Simulation summary

compound & space group & case & method & remark & result \\
\hline
B2 AlCo & - & under +1.2% shear between [110] and [001] & PET-MAD-S 1.6 (machine-learned potential) & - & strain energy 0.784 meV per atom; stress in shear 1.904 GPa \\
Ni$_{2}$Y$_{2}$Si & Immm & - & vdW-DF2 & - & near-Fermi-level density of states (DOS, window half-width ≈ 0.2 eV) 0.715 states/eV per atom \\
B1 CaO & - & (111)-plane biaxial strain: -3%, cell clamped out of plane & r2SCAN & - & mean nearest-neighbour (NN) spacing 2.357 angstrom; shortest Ca nearest-neighbour distance 2.357 angstrom; longest center-to-vertex distance in the Ca coordination polyhedron 2.357 angstrom \\
BaAuNaSe$_{2}$ & P2/c & - & HSE06 & - & computed energy gap 2.87 eV \\
CsMg$_4$PAs$_2$ & P4/mmm & - & GW (G0W0@HSE06) & - & computed energy gap 2.22 eV \\
ordered BaSe$_{0.25}$Te$_{0.75}$ & Pmmm & at 4.5 GPa & r2SCAN & - & minimum optical phonon frequency ω$_{min}$ at the Γ point (imaginary modes negative) 39.87 cm-1; average ε$_{∞}$ 5.599; orientationally averaged refractive index in the long-wavelength limit 2.366 \\
Pt$_{4}$RuTa & F-43m & - & HISS & - & total magnetic moment per atom 0.23 Bohr magnetons per atom \\
SnCu$_{2}$Mg & Fm-3m & - & PET-OMAD-S (machine-learned potential) & - & minimum optical phonon frequency ω$_{min}$ at the Γ point (imaginary modes negative) 85.33 cm-1 \\
NiV$_{2}$ & Fmmm & (010)-plane biaxial strain: +2%, cell clamped out of plane & PBEsol & without LO-TO splitting & highest optical phonon frequency at Γ 266 cm-1 \\
GaInMn$_{6}$C$_{2}$ & Fm-3m & -2% strain applied along the [001] axis & HISS & - & near-Fermi-level density of states (DOS, window half-width ≈ 0.2 eV) 0.118 states/eV per atom; electron spin polarization in an energy window around E$_{F}$ 77.35 %; max. atomic spin moment m$_{s}$ 3.995 μ_B; strain energy 3.843 meV per atom; stress along the uniaxial loading direction (positive for tension) -4.200 GPa \\
antifluorite SnCa$_{2}$ & - & - & r2SCAN & - & V/N 35.8 Å³ per atom \\
BiNi$_{2}$PTe$_{2}$ & Pm & - & HSE06 & doubtful: it includes the strain energy of another functional's geometry & energy relative to the composition-weighted average of NiPTe and NiBiTe in their P3m1 forms 7.279 meV per atom \\
HfCu$_{2}$BaS$_{4}$ & I222 & - & PET-OMAD-S (machine-learned potential) & without LO-TO splitting & highest optical phonon frequency at Γ 359 cm-1 \\
ZnAlPO & Pca21 & - & PBEsol & - & electron band mass 0.22 m_0 \\
Ni$_{2}$HfSi$_{2}$ & I4/mmm & - & r2SCAN & - & ab-plane electron-phonon resistivity at 300 K 15.61 uOhm cm; ρ$_{ph}$(300 K) along c 8.398 uOhm cm; electron-phonon coupling strength λ 0.302; 300 K electron mean free path 8.733 nm \\
Cu$_{4}$K$_{4}$SeS$_{3}$ & Imm2 & +1.2% (010) biaxial strain & DD-RSH-CAM & - & computed E$_{g}$ (direct) 2.090 eV \\